Within r2SCAN, tetragonal bismuth oxychloride is found to have a G-modulus of 29 GPa and an elastic modulus (E) of 72 GPa.
Within r2SCAN, orthorhombic sodium silver aluminum fluoride (NaAgAl2F8) [Amm2] is found to have a density of 3.80 g cm⁻³, a decomposition energy ΔE_d (compound minus competing phases) of 15 meV/atom and a cohesive energy E_c of 4.80 eV/atom.